AlCoMoTi [F-43m] by PET-OMat-S (machine-learned potential) → G<sub>VRH</sub> 35.42 GPa, polycrystalline Young's modulus (Hill) 98.71 GPa, C11 182.0 GPa, C12 140.8 GPa, C44 50.84 GPa, VRH Poisson's ratio 0.394
ordered W<sub>0.5</sub>Mo<sub>0.5</sub>N [P6<sub>3</sub>/mmc] by PET-OMAD-S (machine-learned potential) → volume 9.9 Å^3/atom
indium monobismuthide (InBi) [P4/nmm] by DFT (PBEsol) → density of states N(E) averaged over approximately E<sub>F</sub> ± 0.2 eV 0.293 states/eV per atom, mean magnitude of the group velocity on the Fermi surface 6.447 10⁵ m/s
HfMo<sub>2</sub>N<sub>4</sub>W [C2/m] by AM05 → density of states N(E) averaged over approximately E<sub>F</sub> ± 0.2 eV 0.347 states/eV per atom
CsCl-type potassium bromide, at p = 2 GPa by GW (G0W0@PBE) → theoretical smallest direct gap 7.160 eV; vs expt.: KBr (Fm-3m) at ambient pressure: band gap 7.4 eV
CoNiCu2 [Imm2], +1.5% uniaxial strain along [001] by DFT (PBEsol) → net magnetic moment μ 0.49 μ_B/atom
AlVZn<sub>2</sub> [P4/mmm], (100)-plane biaxial strain: -3% by r2SCAN meta-GGA → theoretical bandgap 0.00 eV
orthorhombic perovskite sodium magnesium trifluoride, uniaxial strain ε = +1.5% along [100] by r2SCAN meta-GGA → effective mass of electrons 0.55 m_0
TiWCo6 [P4/mmm] by BLYP (remark: doubtful: it includes the strain energy of another functional's geometry) → E<sub>f</sub> -0.13 eV/atom
PtSe<sub>2</sub>Te<sub>2</sub>V [P2/m] by PBE+D3(BJ) → volume 22.6 Å^3/atom
ordered Ga<sub>0.5</sub>Al<sub>0.5</sub>Sb [P-4m2], at p = 4 GPa by DFT (PBE) → unit-cell parameter a 4.295 angstrom, c-axis lattice parameter 6.059 angstrom, D<sub>calc</sub> 5.054 g/cm3, mean nearest-neighbour (NN) spacing 2.628 angstrom
GaN<sub>8</sub>Sc<sub>3</sub>Y<sub>4</sub> [P2/m] by PET-OMat-S (machine-learned potential) → volume 13.0 Å^3/atom
F<sub>7</sub>Ni<sub>2</sub>Rb<sub>3</sub> [I4/mmm] by PBE+U → largest local spin magnetic moment μ<sub>spin</sub> 1.830 μB
BaNiO3-type barium titanium trisulfide, uniaxial strain ε = +0.5% along [1-100] by DFT (PBE) → E(ε) − E(0) 0.079 meV/atom, uniaxial normal stress (compression negative) 0.316 GPa
PdSi<sub>2</sub>Ti [Pmc2<sub>1</sub>], (100)-plane biaxial strain: -1% by DFT (PBEsol) → unit-cell parameter a 3.775 angstrom, b 4.718 angstrom, c-axis lattice parameter 6.476 angstrom, D<sub>calc</sub> 6.059 g/cm3, mean nearest-neighbour (NN) spacing 2.431 angstrom, shortest Pd–neighbor distance in the first coordination shell 2.427 angstrom
Zn3MoN4 [P21] by r2SCAN meta-GGA → theoretical bandgap 0.60 eV